DFT results

Task: estimate the r2SCAN+U result for MgV2(PO4)2(OH)2 (P-1).
Answer: V 3d orbital occupancy per atom 3.1, occupied V 3d band center relative to the valence band maximum -2.24 eV, H 1s orbital occupancy per atom 0.3, occupied H 1s band center relative to the valence band maximum -7.10 eV, P 3p orbital occupancy per atom 1.0 and occupied P 3p band center relative to the valence band maximum -6.71 eV